At the SevenNet-0 (machine-learned potential) level, Nb2ZrTiSi4 (Pm) shows a θD from elastic constants of 420.2 K.

At the HSE06 level, RbInAsH (P63mc) shows a D_calc of 4.311 g/cc, a mean nearest-neighbor separation of 2.286 angstrom, a lattice parameter a of 4.346 angstrom, a c lattice constant of 13.01 angstrom and a mean nearest-neighbour (NN) separation for indium of 1.828 angstrom.

According to PBEsol, HgSbAs (R3m) has a DOS within ~0.4 eV of EF of 0.319 states/eV per atom.

According to r2SCAN+D3(BJ), ZrTiSe2H2Br2 (R3m) (periodic 1/1 multilayer) has an average volume per atom of 17.9 Å³/atom.

According to PBEsol+DMFT, Ir2Co3Ni3 (Pmm2) (periodic 1/1 multilayer) has a largest local d moment surviving at long times in the paramagnet of 0.943 μB, a max. d-shell μ_inst of 1.679 μB and a quasiparticle mass enhancement factor m*/mb of 2.145.

At the HSE06 level, YNi2SiGe (Pma2) (periodic 2/2 multilayer) shows a DOS within ~0.4 eV of EF of 0.358 states/eV per atom.

At the mTASK level, Ni4GeSi (P4/mmm) shows a DOS within ~0.4 eV of EF of 0.420 states/eV per atom.

At the HSE06 level, Pb3SnS2Te2 (Cm) shows a calculated Eg of 1.00 eV.

At the BEEF-vdW level, Ta6AgAu (P4/mmm) (periodic 2/2 multilayer) shows a DOS within ~0.4 eV of EF of 0.922 states/eV per atom.

According to r2SCAN, a 2D form of Ga2TeSe (180°-twisted bilayer, Se-on-Ga stacking) (remark: doubtful) has an ionization energy of 5.03 eV.

At the PBEsol level, CoRuCuAl2 (Pmn21) (periodic 2/2 multilayer) shows a DOS within ~0.4 eV of EF of 0.788 states/eV per atom, a spin polarisation near the Fermi level of -4.09 % and a max. atomic spin moment ms of 0.159 μB.

According to r2SCAN, CsRbBr2Cl4 (R-3m) (periodic 2/2 multilayer) (remark: doubtful) has a direction-averaged hole mass mh (harmonic mean) of 2.215 mₑ.

According to PBEsol, CaMgGeSiN4 (I-4) (periodic 1/1 multilayer) has a CBM effective mass of 0.30 mₑ.

According to MACE-MPA-0 (machine-learned potential), Ti6CN2 (P-31m) has a c44 of 30.74 GPa, an ω_max(Γ) of the simulation cell of 595.0 1/cm, a Poisson's ratio (Voigt–Reuss–Hill average) of 0.326, a speed of sound (longitudinal, polycrystalline) of 7.303 km/s, a transverse elastic wave velocity in the polycrystal of 3.713 km/s and a θD from elastic constants of 531.5 K.

At the MACE-MPA-0 (machine-learned potential) level, KRbEu2O4 (P2/m) (periodic 1/1 multilayer) shows an average volume per atom of 18.0 Å³/atom.

According to r2SCAN+D3(BJ), YLuH2ClI3 (P3m1) (periodic 1/1 multilayer) has a CBM effective mass of 1.05 mₑ.